DFT results

When IrSbSe (#198) (at the lattice parameters of IrSbS) is calculated with HSE06, the computed minimum direct band gap is 2.156 eV. We ran DSH+SOC on PbBr3 (C2/m) (+1.12% shear strain between [100] and [010]) and found that its computed minimum direct band gap is 3.310 eV. When Sr₂CaSbBr₂Cl (#123) is calculated with PBEsol (remark: without LO-TO splitting), the highest phonon wavenumber at q = 0 (without LO–TO splitting) is 196 1/cm. When BeCdSeTe (#25) (biaxially strained by +1% in the (100) plane) is calculated with optPBE-vdW, the strain energy is 1.504 meV per atom and the mean in-plane stress σ_∥ (positive = tensile) is 0.984 GPa. We ran r2SCAN on Cs₂SeCl₄Br₂ (#139) (ε_biax = +3% in the (001) plane, all other strains zero) and found that its lowest optical phonon frequency at Γ (imaginary shown as negative) is 35.61 1/cm, its mean high-frequency relative permittivity is 3.265, its orientationally averaged refractive index in the long-wavelength limit is 1.807 and its birefringence (n_e − n_o) is 0.095. When LiGaCl₄ (lithium tetrachlorogallate) (#82) is calculated with HSE06, the formation energy is -1.51 eV/atom. We ran PET-OMat-S (machine-learned potential) on ordered Hf₀.₇₅Zr₀.₂₅GeSb (#107) (pressure: 3 GPa) (remark: without LO-TO splitting) and found that its highest phonon wavenumber at q = 0 (without LO–TO splitting) is 222 1/cm. We ran HSE06 on CdHg4Se3Te2 (Imm2) (-0.8% biaxial strain in the (001) plane) and found that its strain energy is 0.570 meV per atom and its mean in-plane stress σ_∥ (positive = tensile) is -0.355 GPa. When Sr₄Te₃ (#166) (pressure: 1.5 GPa) is calculated with HSE06, the computed energy gap is 0.00 eV. We ran PBEsol on Sr₂GeN₂F₂ (#164) and found that its C33 is 138.4 GPa, its C44 is 3.54 GPa and its Poisson's ratio (Voigt–Reuss–Hill average) is 0.405. We ran GW (G₀W₀@r2SCAN) on CaC2-III (C2/m) and found that its computed energy gap is 4.30 eV. We ran PBEsol on Li₂SrSe₂ (#164) and found that its average volume per atom is 22.7 A^3/atom. We ran HSE06 on Al2B3N5 (I-4m2) (-1% biaxial strain in the (100) plane) and found that its computed minimum direct band gap is 4.524 eV, its strain energy is 3.892 meV per atom and its mean in-plane stress σ_∥ (positive = tensile) is -8.162 GPa. We ran LDA on HfCoNiSi₃ (#160) (biaxially strained by +1% in the (0001) plane) and found that its average volume per atom is 14.2 A^3/atom. We ran PBEsol on ordered In₀.₂Ga₀.₈N (#44) and found that its B_0 is 174 GPa. When wurtzite indium(III) phosphide (biaxially strained by -3% in the (10-10) plane) is calculated with Vashishta (force field), the strain energy is 15.68 meV per atom and the mean in-plane stress σ_∥ (positive = tensile) is -3.165 GPa.